| crystal | symmetry | case | theory | result |
|---|---|---|---|---|
| 2H-tungsten disulfide | #194 | 2D slab, N = 3 layers | rev-vdW-DF2 | mean nearest-neighbour (NN) spacing 2.417 Å; thickness between the outermost atoms 15.62 Å; average interlayer spacing 6.229 Å |
| CsI3 | Pnma | (001) surface, 15.1 Å film | DFT-r2SCAN | mean nearest-neighbour (NN) spacing 3.152 Å; z_max − z_min of the slab's atomic positions 15.15 Å; shortest interatomic contact 2.826 Å |
| orthorhombic Ni₂CuAl | #25 | (110)-oriented surface, 8.3 Å thick | DFT-PBEsol | mean nearest-neighbour (NN) spacing 2.432 Å; z_max − z_min of the slab's atomic positions 6.638 Å; shortest interatomic contact 2.389 Å |
| monoclinic ordered In₀.₅Ga₀.₂₅Al₀.₂₅As | #8 | (010)-oriented surface, 8.4 Å thick | DFT-PBE | mean nearest-neighbour (NN) spacing 2.521 Å; z_max − z_min of the slab's atomic positions 6.996 Å; shortest interatomic contact 2.457 Å |
| monoclinic ordered Hf₀.₈Zr₀.₂C | #12 | (110)-oriented surface, 6.2 Å thick | DFT-PBEsol | mean nearest-neighbour (NN) spacing 2.120 Å; z_max − z_min of the slab's atomic positions 5.199 Å; shortest interatomic contact 2.043 Å |
| hexagonal KCaCO₃F | #187 | (11-20)-oriented surface, 10.2 Å thick | DFT-PBEsol | mean nearest-neighbour (NN) spacing 1.764 Å; z_max − z_min of the slab's atomic positions 9.642 Å; shortest interatomic contact 1.265 Å |
| orthorhombic titanium dioxide (TiO₂) | #62 | (010)-oriented surface, 3.7 Å thick | DFT-PBEsol | mean nearest-neighbour (NN) spacing 1.811 Å; z_max − z_min of the slab's atomic positions 2.456 Å; shortest interatomic contact 1.806 Å |
| α-quartz SiO2 | P3221 | (0001) surface, 5.5 Å film | DFT-r2SCAN | mean nearest-neighbour (NN) spacing 1.567 Å; z_max − z_min of the slab's atomic positions 4.516 Å; shortest interatomic contact 1.514 Å |